r2SCAN+rVV10 predicts that LaAgSnSe3 (space group P21/m) has an electron DOS mass m_de of 1.0 m_0, an electron effective density of states (Nc) at 300 K of 2.6e+19 cm^-3, a CB1–CB2 separation of 0.02 eV, an effective mass (holes) of 0.47 m_0, a m_h* (DOS) of 0.74 m_0 and an effective density of states in the valence band at 300 K of 1.6e+19 cm^-3.

r²SCAN gives AgVCl6 (space group R-3) an electron DOS mass m_de of 3.1 m_0, an electron effective density of states (Nc) at 300 K of 1.4e+20 cm^-3, a CB1–CB2 separation of 0.10 eV, an effective mass (holes) of 2.3 m_0, a m_h* (DOS) of 5.7 m_0 and an effective density of states in the valence band at 300 K of 3.4e+20 cm^-3.

r2SCAN+rVV10 gives C28H18N6O10Zn2 (space group P-1) an electron DOS mass m_de of 5.3 m_0, an electron effective density of states (Nc) at 300 K of 3e+20 cm^-3, a CB1–CB2 separation of 1.05 eV, an effective mass (holes) of 8.0 m_0, a m_h* (DOS) of 7.0 m_0 and an effective density of states in the valence band at 300 K of 4.6e+20 cm^-3.

r²SCAN gives GaSnF5 (space group C2/c) an electron DOS mass m_de of 1.2 m_0, an electron effective density of states (Nc) at 300 K of 3.2e+19 cm^-3, a CB1–CB2 separation of 0.81 eV, an effective mass (holes) of 4.6 m_0, a m_h* (DOS) of 14 m_0 and an effective density of states in the valence band at 300 K of 1.3e+21 cm^-3.

r2SCAN+rVV10 predicts that BiAs3Se6 (space group P21/m) has an electron DOS mass m_de of 0.63 m_0, an electron effective density of states (Nc) at 300 K of 1.2e+19 cm^-3, a CB1–CB2 separation of 0.13 eV, an effective mass (holes) of 0.74 m_0, a m_h* (DOS) of 1.6 m_0 and an effective density of states in the valence band at 300 K of 5.2e+19 cm^-3.

r²SCAN predicts that Rb6UMo4O18 (space group C2/c) has an electron DOS mass m_de of 27 m_0, an electron effective density of states (Nc) at 300 K of 3.4e+21 cm^-3, a CB1–CB2 separation of 0.00 eV, an effective mass (holes) of 11 m_0, a m_h* (DOS) of 6.2 m_0 and an effective density of states in the valence band at 300 K of 3.8e+20 cm^-3.

r²SCAN gives K2TlRh3F12 (space group R-3m) an electron DOS mass m_de of 15 m_0, an electron effective density of states (Nc) at 300 K of 1.5e+21 cm^-3, a CB1–CB2 separation of 0.00 eV, an effective mass (holes) of 8.3 m_0, a m_h* (DOS) of 13 m_0 and an effective density of states in the valence band at 300 K of 1.2e+21 cm^-3.

r2SCAN+rVV10 gives Na2SiO2(OH)2·4H2O (space group P-1) an electron DOS mass m_de of 0.52 m_0, an electron effective density of states (Nc) at 300 K of 9.4e+18 cm^-3, a CB1–CB2 separation of 2.30 eV, an effective mass (holes) of 27 m_0, a m_h* (DOS) of 19 m_0 and an effective density of states in the valence band at 300 K of 2e+21 cm^-3.

r2SCAN+rVV10 gives KLi2CeSb2 (space group P-3m1) an electron DOS mass m_de of 2.9 m_0, an electron effective density of states (Nc) at 300 K of 1.3e+20 cm^-3, a splitting between the lowest CB and the next like-spin CB of 0.00 eV, a m_h* (DOS) of 22 m_0, an effective density of states in the valence band at 300 K of 2.6e+21 cm^-3 and a spacing between the uppermost valence band and the next one of like spin of 0.25 eV.

r2SCAN+rVV10 gives Rb3ScAs2 (space group Ibam) an electron DOS mass m_de of 0.44 m_0, an electron effective density of states (Nc) at 300 K of 7.2e+18 cm^-3, a CB1–CB2 separation of 0.64 eV, an effective mass (holes) of 0.86 m_0, a m_h* (DOS) of 1.2 m_0 and an effective density of states in the valence band at 300 K of 3.4e+19 cm^-3.

r²SCAN predicts that CsZn4As3 (space group P4/mmm) has an electron DOS mass m_de of 0.54 m_0, an electron effective density of states (Nc) at 300 K of 1e+19 cm^-3, a CB1–CB2 separation of 1.08 eV, an effective mass (holes) of 0.47 m_0, a m_h* (DOS) of 1.6 m_0 and an effective density of states in the valence band at 300 K of 4.9e+19 cm^-3.

r2SCAN+rVV10 predicts that Ba2SrB2S6 (space group C2/m) has an electron DOS mass m_de of 0.82 m_0, an electron effective density of states (Nc) at 300 K of 1.9e+19 cm^-3, a CB1–CB2 separation of 0.95 eV, an effective mass (holes) of 0.94 m_0, a m_h* (DOS) of 2.0 m_0 and an effective density of states in the valence band at 300 K of 7.2e+19 cm^-3.

r²SCAN predicts that ScTaPd2Sn2 (space group Pmn21) has an electron DOS mass m_de of 1.4 m_0, an electron effective density of states (Nc) at 300 K of 4.3e+19 cm^-3, a CB1–CB2 separation of 0.00 eV, an effective mass (holes) of 0.90 m_0, a m_h* (DOS) of 1.7 m_0 and an effective density of states in the valence band at 300 K of 5.5e+19 cm^-3.

r²SCAN predicts that HgScPuO6 (space group P-31c) has an electron DOS mass m_de of 1.7 m_0, an electron effective density of states (Nc) at 300 K of 5.7e+19 cm^-3, a splitting between the lowest CB and the next like-spin CB of 0.25 eV, an effective mass (holes) of 2.8 m_0, a m_h* (DOS) of 8.5 m_0 and an effective density of states in the valence band at 300 K of 6.3e+20 cm^-3.

r2SCAN+rVV10 gives RbCu2ICl2 (space group P21/m) an electron DOS mass m_de of 0.41 m_0, an electron effective density of states (Nc) at 300 K of 6.7e+18 cm^-3, a CB1–CB2 separation of 1.16 eV, an effective mass (holes) of 6.2 m_0, a m_h* (DOS) of 6.2 m_0 and an effective density of states in the valence band at 300 K of 3.9e+20 cm^-3.

r2SCAN+rVV10 gives K2TiS3 (space group C2/c) an electron DOS mass m_de of 2.5 m_0, an electron effective density of states (Nc) at 300 K of 9.8e+19 cm^-3, a CB1–CB2 separation of 0.74 eV, an effective mass (holes) of 0.87 m_0, a m_h* (DOS) of 2.4 m_0 and an effective density of states in the valence band at 300 K of 9.4e+19 cm^-3.